Calculated properties

a hydrogen-like model (on r2SCAN+rVV10's band mass) gives the point defect Znᵢ in HgCdTe₂ in P4̄m2, no. 115 (remark: a hydrogen-like estimate) a donor level below the CBM (DD-RSH-CAM) of 0.00 eV and a deepest defect level from the nearest band edge (DD-RSH-CAM) of 0.01 eV.
the study of a defect in DD-RSH-CAM (with r2SCAN+rVV10's lattice and size correction) predicts that the point defect Mg_Ga in defect chalcopyrite ZnGa₂Se₄ in I4̄, no. 82 has a donor level below the CBM (DD-RSH-CAM) of 2.52 eV, a DD-RSH-CAM acceptor transition level of the defect relative to the valence band maximum of 0.55 eV and a deepest defect level from the nearest band edge (DD-RSH-CAM) of 0.55 eV.
the study of a defect in DD-RSH-CAM (with r2SCAN's lattice and size correction) gives the point defect Li_Nb in LiNb₃O₈ in P2₁/c, no. 14 a donor level below the CBM (DD-RSH-CAM) of 3.16 eV and a deepest defect level from the nearest band edge (DD-RSH-CAM) of 2.84 eV.
a hydrogen-like model (on r2SCAN+rVV10's band mass) gives the point defect Gaᵢ in BiIn₂GaS₆ in P2₁/m, no. 11 (remark: a hydrogen-like estimate) a donor level below the CBM (DD-RSH-CAM) of 0.02 eV.
the study of a defect in DD-RSH-CAM (with r2SCAN+rVV10's lattice and size correction) gives the point defect As_Ga in InGa₃As₄ in P4̄3m, no. 215 a donor level below the CBM (DD-RSH-CAM) of 0.32 eV and a deepest defect level from the nearest band edge (DD-RSH-CAM) of 0.49 eV.
the study of a defect in DD-RSH-CAM (with r2SCAN+rVV10's lattice and size correction) gives interstitial Te in beta-Al2Te3 in P21/c a donor level below the CBM (DD-RSH-CAM) of 2.28 eV, a DD-RSH-CAM acceptor transition level of the defect relative to the valence band maximum of 2.10 eV and a deepest defect level from the nearest band edge (DD-RSH-CAM) of 0.76 eV.
the study of a defect in DD-RSH-CAM (with r2SCAN+rVV10's lattice and size correction) predicts that the point defect Seᵢ in InGeSe₃ in P3̄1m, no. 162 has a donor level below the CBM (DD-RSH-CAM) of 0.87 eV and a deepest defect level from the nearest band edge (DD-RSH-CAM) of 0.77 eV.
the study of a defect in DD-RSH-CAM (with r2SCAN+rVV10's lattice and size correction) gives interstitial Hg in HgTe in P3221 a donor level below the CBM (DD-RSH-CAM) of 0.05 eV and a deepest defect level from the nearest band edge (DD-RSH-CAM) of 0.05 eV.
a hydrogen-like model (on r2SCAN's band mass) predicts that the point defect Agᵢ in antifluorite Mg₂C (remark: a hydrogen-like estimate) has a donor level below the CBM (DD-RSH-CAM) of 0.02 eV and a deepest defect level from the nearest band edge (DD-RSH-CAM) of 0.02 eV.
the study of a defect in DD-RSH-CAM (with r2SCAN+rVV10's lattice and size correction) predicts that the point defect As_Se in Se₂O₅ in P2₁/c, no. 14 has a donor level below the CBM (DD-RSH-CAM) of 6.34 eV, a DD-RSH-CAM acceptor transition level of the defect relative to the valence band maximum of 2.32 eV and a deepest defect level from the nearest band edge (DD-RSH-CAM) of 2.32 eV.
the study of a defect in DD-RSH-CAM (with r2SCAN's lattice and size correction) gives interstitial Cl in Al4SnO7 in Pmn21 a donor level below the CBM (DD-RSH-CAM) of 2.86 eV, a DD-RSH-CAM acceptor transition level of the defect relative to the valence band maximum of 3.37 eV and a deepest defect level from the nearest band edge (DD-RSH-CAM) of 2.86 eV.
the study of a defect in DD-RSH-CAM (with r2SCAN's lattice and size correction) gives the point defect Hgᵢ in Zn₃SeS₂ in Cc, no. 9 a donor level below the CBM (DD-RSH-CAM) of 1.20 eV and a deepest defect level from the nearest band edge (DD-RSH-CAM) of 1.20 eV.
the study of a defect in DD-RSH-CAM (with r2SCAN+rVV10's lattice and size correction) predicts that the point defect C_N in hexagonal BN has a donor level below the CBM (DD-RSH-CAM) of 6.14 eV, a DD-RSH-CAM acceptor transition level of the defect relative to the valence band maximum of 3.26 eV and a deepest defect level from the nearest band edge (DD-RSH-CAM) of 3.26 eV.
a hydrogen-like model (on r2SCAN+rVV10's band mass) predicts that the point defect Caᵢ in Ba₂CaBi₂ in Cmc2₁, no. 36 (remark: a hydrogen-like estimate) has a donor level below the CBM (DD-RSH-CAM) of 0.02 eV and a deepest defect level from the nearest band edge (DD-RSH-CAM) of 0.09 eV.
the study of a defect in DD-RSH-CAM (with r2SCAN's lattice and size correction) gives the point defect Asᵢ in Ga₈As₇P in F4̄3m, no. 216 a donor level below the CBM (DD-RSH-CAM) of 1.09 eV, a DD-RSH-CAM acceptor transition level of the defect relative to the valence band maximum of 1.09 eV and a deepest defect level from the nearest band edge (DD-RSH-CAM) of 0.54 eV.
the study of a defect in DD-RSH-CAM (with r2SCAN's lattice and size correction) gives the point defect Bi_Te in V₂Te₂O₉ in Fdd2, no. 43 a donor level below the CBM (DD-RSH-CAM) of 3.45 eV, a DD-RSH-CAM acceptor transition level of the defect relative to the valence band maximum of 1.69 eV and a deepest defect level from the nearest band edge (DD-RSH-CAM) of 1.69 eV.
a hydrogen-like model (on r2SCAN+rVV10's band mass) gives the point defect Biᵢ in orthorhombic BiSbSe₃ (remark: a hydrogen-like estimate) a donor level below the CBM (DD-RSH-CAM) of 0.00 eV.
the study of a defect in DD-RSH-CAM (with r2SCAN+rVV10's lattice and size correction) predicts that the point defect Oᵢ in Te₆O₁₁Cl₂ in Cmcm, no. 63 has a donor level below the CBM (DD-RSH-CAM) of 3.82 eV, a DD-RSH-CAM acceptor transition level of the defect relative to the valence band maximum of 2.44 eV and a deepest defect level from the nearest band edge (DD-RSH-CAM) of 2.44 eV.
the study of a defect in DD-RSH-CAM (with r2SCAN+rVV10's lattice and size correction) predicts that the point defect P_In in In₃AsP₂ in Cc, no. 9 has a donor level below the CBM (DD-RSH-CAM) of 0.12 eV and a deepest defect level from the nearest band edge (DD-RSH-CAM) of 0.22 eV.
the study of a defect in DD-RSH-CAM (with r2SCAN+rVV10's lattice and size correction) predicts that the point defect Znᵢ in Ge₈Se₇S in P1̄, no. 2 has a donor level below the CBM (DD-RSH-CAM) of 0.47 eV and a deepest defect level from the nearest band edge (DD-RSH-CAM) of 0.47 eV.
a hydrogen-like model (on r2SCAN+rVV10's band mass) gives the point defect Te_As in GeAs₂Te₄ in R3̄m, no. 166 (remark: a hydrogen-like estimate) a donor level below the CBM (DD-RSH-CAM) of 0.00 eV and a deepest defect level from the nearest band edge (DD-RSH-CAM) of 0.00 eV.
the study of a defect in DD-RSH-CAM (with r2SCAN's lattice and size correction) predicts that interstitial Si in α-ZnP2 in P43212 has a donor level below the CBM (DD-RSH-CAM) of 1.14 eV, a DD-RSH-CAM acceptor transition level of the defect relative to the valence band maximum of 1.95 eV and a deepest defect level from the nearest band edge (DD-RSH-CAM) of 1.04 eV.
the study of a defect in DD-RSH-CAM (with r2SCAN+rVV10's lattice and size correction) predicts that the point defect S_Si in SiS₂ in P2₁/c, no. 14 has a donor level below the CBM (DD-RSH-CAM) of 3.26 eV, a DD-RSH-CAM acceptor transition level of the defect relative to the valence band maximum of 2.84 eV and a deepest defect level from the nearest band edge (DD-RSH-CAM) of 2.17 eV.
the study of a defect in DD-RSH-CAM (with r2SCAN's lattice and size correction) gives the point defect Cdᵢ in Be₂Ge₂AsP₃ in C2, no. 5 a donor level below the CBM (DD-RSH-CAM) of 0.97 eV and a deepest defect level from the nearest band edge (DD-RSH-CAM) of 0.58 eV.
the study of a defect in DD-RSH-CAM (with r2SCAN's lattice and size correction) gives the point defect Ba_La in LaV₃O₉ in P2₁/m, no. 11 a donor level below the CBM (DD-RSH-CAM) of 3.97 eV, a DD-RSH-CAM acceptor transition level of the defect relative to the valence band maximum of 2.11 eV and a deepest defect level from the nearest band edge (DD-RSH-CAM) of 2.11 eV.
the study of a defect in DD-RSH-CAM (with r2SCAN's lattice and size correction) gives the point defect Mo_Ta in Zn₄Ta₂O₉ in P3̄c1, no. 165 a donor level below the CBM (DD-RSH-CAM) of 2.53 eV, a DD-RSH-CAM acceptor transition level of the defect relative to the valence band maximum of 4.18 eV and a deepest defect level from the nearest band edge (DD-RSH-CAM) of 2.53 eV.
the study of a defect in DD-RSH-CAM (with r2SCAN's lattice and size correction) predicts that the point defect Clᵢ in Zn₄Se₃S in P4̄3m, no. 215 has a donor level below the CBM (DD-RSH-CAM) of 1.57 eV, a DD-RSH-CAM acceptor transition level of the defect relative to the valence band maximum of 1.65 eV and a deepest defect level from the nearest band edge (DD-RSH-CAM) of 1.57 eV.
the study of a defect in DD-RSH-CAM (with r2SCAN+rVV10's lattice and size correction) gives Se on Br's site in HoSeBr in Pmmn (remark: 4f levels left out) a donor level below the CBM (DD-RSH-CAM) of 2.51 eV, a DD-RSH-CAM acceptor transition level of the defect relative to the valence band maximum of 1.63 eV and a deepest defect level from the nearest band edge (DD-RSH-CAM) of 1.63 eV.
the study of a defect in DD-RSH-CAM (with r2SCAN's lattice and size correction) gives the point defect Nᵢ in bixbyite In₂O₃ in Ia3̄, no. 206 a donor level below the CBM (DD-RSH-CAM) of 0.56 eV and a deepest defect level from the nearest band edge (DD-RSH-CAM) of 1.78 eV.
the study of a defect in DD-RSH-CAM (with r2SCAN+rVV10's lattice and size correction) predicts that the point defect Teᵢ in CsDy₅S₈ in C2/m, no. 12 (remark: 4f levels left out) has a donor level below the CBM (DD-RSH-CAM) of 1.89 eV, a DD-RSH-CAM acceptor transition level of the defect relative to the valence band maximum of 3.18 eV and a deepest defect level from the nearest band edge (DD-RSH-CAM) of 1.75 eV.
a hydrogen-like model (on r2SCAN+rVV10's band mass) gives In vacancy in In4As3P in Pmm2 (remark: a hydrogen-like estimate) a donor level below the CBM (DD-RSH-CAM) of 0.00 eV and a deepest defect level from the nearest band edge (DD-RSH-CAM) of 0.00 eV.
the study of a defect in DD-RSH-CAM (with r2SCAN's lattice and size correction) predicts that the point defect Pbᵢ in GeSi₃ in P4̄m2, no. 115 has a donor level below the CBM (DD-RSH-CAM) of 0.26 eV and a deepest defect level from the nearest band edge (DD-RSH-CAM) of 0.26 eV.